* t-phase (P42/nmc) ZrO2 containing 6.25 at.% Y on a cation basis and compensating V_O on 1.56% of the O sites, with Y successively filling adjacent cation planes parallel to (001) of the polar phase, stress-free, Zr30Y2O63 cell: DFT-HSE06 mean optical permittivity 4.67
* gas-phase dissociative electron attachment e⁻ + FeCp(OH) → Fe(OH) + Cp⁻: B2GP-PLYP-D3(BJ)//ωB97X-D3(BJ) (remark: not checked against measurements; a ground state's spin is unsure) thermochemical threshold energy at 0 K 1.77 eV
* isolated neutral Ne–Ti atom pair, lowest electronic state found, relative to the separate atoms: scalar-relativistic Hartree-Fock (remark: not checked against measurements) interaction energy (2.6 Å apart) 0.385 eV, interaction energy (2.8 Å apart) 0.275 eV
* fluorinated bixbyite In2O3(111), with 3.4 F per nm², reaction In* + F* + HCOOH(g) → In(HCOO)* + HF(g) at a top In atom (originally bonded to 3 O and 3 F), 1.78 nm² cell: RPBE//r²SCAN+rVV10 (remark: not checked against measurements; a state may be metastable) reaction energy of the ligand's uptake 0.48 eV
* an isolated pair of neutral Al and As atoms, lowest electronic state found, classical scattering by the repulsive part of the potential, by centre-of-mass energy: scalar-relativistic ωB97M-V (remark: not checked against measurements) momentum-transfer cross section (at 100 eV) 3.16 Å², momentum-transfer cross section (at 300 eV) 1.83 Å², momentum-transfer cross section (at 1000 eV) 0.926 Å², momentum-transfer cross section (at 3000 eV) 0.426 Å²
* C40 Si2V [P6222], (10-10) top surface, current along [-12-10], single crystal with fully diffuse surfaces: r²SCAN + a Boltzmann size-effect model (remark: not checked against measurements; its bulk resistivity comes from a calculation that missed its lab check) thin-film resistivity at 295 K (5 nm thick) 85.5 μΩ cm, thin-film resistivity at 295 K (10 nm thick) 77.3 μΩ cm, thin-film resistivity at 295 K (20 nm thick) 73.2 μΩ cm
* H-elimination step cyclo[CH2CH2CH2CH2CH2CH2]* → cyclo[CH2CH2CH2CH2CH2CH]* + H* on an Mo(110) slab: optB88-vdW//rev-vdW-DF2 (remark: not checked against measurements) reaction energy (each species adsorbed separately) -0.24 eV
* alpha-quartz O2Si [P3221], nearest-neighbor P_Si–H_i pair, charge 0, C1 symmetry, local vibrational mode: the 5th highest of 6, mainly a stretch of O-P, in a phonon gap: DFT-r2SCAN (remark: its lab check passed, but had no case like this) harmonic wavenumber 957 cm-1
* reaction Al(CH3CH(CH2)CH3)2(iPr-amd)* → Al(CH3CH(CH2)CH3)(iPr-amd)* + CH3CH(CH2)CH3* on Al/Ni-terminated NiAl(110), iPr-amd: N,N'-diisopropylacetamidinate: r²SCAN+rVV10//rev-vdW-DF2 (remark: the same calculation in rev-vdW-DF2 missed its lab check) activation barrier from the adsorbed reactant 0.98 eV, energy of the transition state relative to the gas-phase reactant -0.20 eV
* reaction RuCl* → Ru* + Cl* on Ru/Si-terminated CsCl-type RuSi(110): rev-vdW-DF2 Ru-Cl distance in the transition state (breaking bond) 4.24 Å, magnitude of the transition state's imaginary frequency (rigid slab) 39 cm-1, net Bader charge on the adsorbate in the transition state -1.15 e, zero-point correction to the forward barrier -0.01 eV
* F on O's site in a stack of monoclinic HfO2(010) between TiN(001) electrodes, 2.1 Å from the electrode's outer plane at interface 1, at a site bonded to 3 Hf + 1 Ti, 9.4×10¹³ per cm²: DFT-r2SCAN (remark: one site in one model; includes another atom's leaving its site; includes a wider rearrangement of the stack; not checked against measurements) formation energy at the electrode's Fermi level (against F2 molecules and O2 molecules) -0.48 eV
* the gas-phase reaction BiH2(NHMe) → BiH3 + HN=CH2: CCSD(T)//PBE0-D3(BJ) (remark: not checked against measurements) activation enthalpy at 298 K (one step) 286.2 kJ/mol
* the aqueous conversion of [Cu(C2H3O2)2(H2O)3] (square pyramidal, doublet, ligand bound by 2 carboxyl O) to [Cu(C2H3O2)2(H2O)4] (octahedral, doublet, ligand bound by 2 carboxyl O), balanced by liquid water; ligand, in any protonation state: acetate: ωB97M-V/SMD//B3LYP-D4 with no outer waters (remark: not checked against measurements) standard Gibbs energy change at 25 °C 8.8 kJ/mol
* amorphous InGaZnO4 (cooled at 3 K/ps), In atom (bonded to 5 O; to 6 O without the defect; 2.41 Å from the defect) at an O vacancy holding one H (charge +1; as H on metal; the missing O was bonded to 2 In and 1 Ga; nearest metals Ga at 1.9 Å, In at 2.0 Å, In at 2.4 Å, Ga at 3.3 Å and Zn at 3.4 Å): DFT-r2SCAN (remark: such values missed their lab check, which had only other elements; a learned potential made the glass) quadrupole coupling C_Q of ¹¹⁵In -344 MHz, field-gradient asymmetry η 0.76
* wurtzite AlN with 33.3% La on the cation sublattice, (0001) film at -3% biaxial strain, one quasi-random Al32La16N48 cell: DFT-PBEsol (remark: not checked against measurements) lattice constant a 3.275 Å, lattice constant c 5.532 Å
* amorphous In-Ga-Zn-O (In:Ga:Zn = 5:1:6), Zn atom (neighbours O at 1.97, 1.98 and 1.98 Å; H at 1.59 Å; nearest metal Zn at 2.84 Å; 1.59 Å from the defect) at an O vacancy holding one H (charge -1; as H on metal; the missing O was bonded to 2 In and 2 Zn; nearest metals In at 1.6 Å, In at 1.9 Å, In at 2.5 Å, Zn at 2.5 Å and Zn at 2.8 Å): r²SCAN ΔSCF (remark: not checked against measurements; a learned potential made the glass; it may ionize in a larger cell; metals trap two of the electrons, and in HSE06 such forms are almost never as stable as charge +1; includes a lasting rearrangement of the glass; without the cell's charged background, about 0.2 eV higher per unit of positive charge) core-level Zn 2p binding-energy shift (relative to its element's mean in the defect-free film) -0.06 eV
* gas-phase ion-pair dissociation e⁻ + CFCl2Br → CCl2Br⁺ + F⁻ + e⁻: r²SCAN-D4//ωB97X-D3(BJ) (remark: not checked against measurements) thermochemical threshold energy at 0 K 9.00 eV
* gaseous [AlHCl2]2: PBE0-D3(BJ) dipole moment 0.01 D, HOMO energy -9.15 eV, computed HOMO-LUMO gap 8.24 eV, zero-point energy 57.2 kJ/mol, standard entropy at 298 K 405 J/(mol K), harmonic wavenumber of the strongest infrared band 609 cm-1
* O vacancy near the amorphous HfO2/amorphous Al2O3 interface, 1.9 Å into the amorphous HfO2 from interface 1, total charge +2, reaction: H in the O vacancy + H on a nearby anion → the vacancy + H2: r²SCAN + harmonic transition-state theory (remark: one path at one site in one model; the reactants have a lower arrangement; only H's modes are counted; no tunnelling; not checked against measurements) kinetic isotope effect on the forward rate, hydrogen over deuterium (at 125 °C) 3.1, kinetic isotope effect on the forward rate, hydrogen over deuterium (at 400 °C) 2.1
* β-N4Si3, Cr_Si, charge -1, spin 3/2, about Cs symmetry, nucleus: Si with 4 N at 1.68 to 1.74 Å, 3.1 Å from the atom with the most spin: PBEsol on HSE06 geometries (remark: the isotropic part lacks core polarization) isotropic ²⁹Si hyperfine coupling a -5.31 MHz, axial ²⁹Si hyperfine coupling b (A∥ = a + 2b) -0.50 MHz
* the reaction CH3CNHCH3* → CH3CNHCH2* + H* on Ru(0001): rev-vdW-DF2 (remark: not checked against measurements) reaction energy (each species adsorbed separately) -0.10 eV
* bare W(110) slab, reaction C6H6N* + H2O → aniline + OH* at a full inhibitor layer of aniline (bound by aniline → C6H6N* + ½ H2; 2.0 per nm²), 1.48 nm² cell, gas at 10 Pa: transition-state theory on r²SCAN+rVV10 (remark: this method missed its lab check on layers' densities and losses; a higher saddle may lie on the way; the saddle covers only part of the step; the top comes before the co-reactant splits) log10 of the reverse rate constant in s⁻¹ (250 °C) 6.3, log10 of the reaction probability per collision (250 °C) -14.8
* the gas-phase ion-pair formation e⁻ + Si(OH)2(OEt)2 → Si(OH)2(OEt)⁺ + OEt⁻ + e⁻: B2GP-PLYP-D3(BJ)//ωB97X-D3(BJ) (remark: not checked against measurements) thermochemical threshold energy at 0 K 9.99 eV
* single Zr atom on free-standing graphene with a 3-atom vacancy cluster (trivacancy): rev-vdW-DF2 on r²SCAN+rVV10 geometries (remark: the same calculation in r2SCAN+rVV10 missed its lab check) binding energy (at its deepest site, against the free atom, positive if bound) 9.03 eV, energy relative to the free atom (at the transition state for passing through) -8.96 eV, energy relative to an adatom on the pristine sheet (at its deepest site) -6.88 eV, energy relative to an adatom on the pristine sheet (at the transition state for passing through) -6.81 eV